When an O atom (bonded to 1 Ga and 3 Zn at 1.81 to 2.19 Å) in InGaZnO₄ in the amorphous phase (non-defective cell, melt-quench realization 1) is calculated with DFT-r2SCAN (remark: such values missed their lab check; a learned potential made the glass), the ¹⁷O quadrupolar coupling constant C_Q is -3.39 MHz and the asymmetry ηQ of the quadrupole coupling tensor is 0.84.